First-principles data

| Formula | Case | Theory | Remark | Result |
|---|---|---|---|---|
| reaction Ir(MeCp)(chd)* + O* → Ir(MeCp)* + cyclo[CH(O)CHCH2CH2CHCH]* on Ir(211) | chd: 1,3-cyclohexadiene | harmonic transition-state theory on r2SCAN+rVV10//rev-vdW-DF2 | the same calculation in rev-vdW-DF2 missed its lab check on barriers; an adsorbate's ring lies on the surface, and has nearly left its metal; a much lower path may exist; only an estimate, as no saddle converged | log10 of the forward rate constant in s⁻¹ (200 °C, per site at unit coverages) -18.7; log10 of the forward rate constant in s⁻¹ (300 °C, per site at unit coverages) -13.1; log10 of the forward rate constant in s⁻¹ (400 °C, per site at unit coverages) -9.2 |
| reaction of adsorbed EtCp with adsorbed O to form cyclo[C(CHCH3)CHCHCHCH]* and OH* on the Rh(100) surface | - | harmonic transition-state theory on optB88-vdW//rev-vdW-DF2 | the same calculation in rev-vdW-DF2 missed its lab check on barriers; a lower path, on which other bonds change too, may exist | log10 of the forward rate constant in s⁻¹ (200 °C, per site at unit coverages) 4.3; log10 of the forward rate constant in s⁻¹ (300 °C, per site at unit coverages) 5.6; log10 of the forward rate constant in s⁻¹ (400 °C, per site at unit coverages) 6.6; log10 of the backward rate constant in s⁻¹ (300 °C, per site at unit coverages) 2.4 |
| reaction MoH2Cp2* → MoH2(Cp)* + (Cp)* on Mo(110) precovered with 10.3 CO per nm² | 1.75 nm² cell | harmonic transition-state theory on RPBE//rev-vdW-DF2 | an adsorbate's ring lies on the surface, and has nearly left its metal; an adsorbed state may be short-lived; the saddle has no imaginary mode on a rigid slab; may be too fast, as any rise to the separated fragments isn't counted; the reactant is unbound in this method, so this means little | log10 of the forward rate constant in s⁻¹ (200 °C) 7.2; log10 of the forward rate constant in s⁻¹ (300 °C) 8.3; log10 of the forward rate constant in s⁻¹ (400 °C) 9.0 |
| reaction Ru(hfac)2(CO)2* → Ru(hfac)2(CO)* + CO* on Ru(0001) precovered with 5.0 H per nm² | 1.59 nm² cell, hfac: hexafluoroacetylacetonate | harmonic transition-state theory on optB88-vdW//rev-vdW-DF2 | the same calculation in rev-vdW-DF2 missed its lab check on clean surfaces' barriers; the search may have missed a lower arrangement of the layer; may be too fast, as any rise to the separated fragments isn't counted | log10 of the forward rate constant in s⁻¹ (200 °C) 10.3; log10 of the forward rate constant in s⁻¹ (300 °C) 10.8; log10 of the forward rate constant in s⁻¹ (400 °C) 11.3 |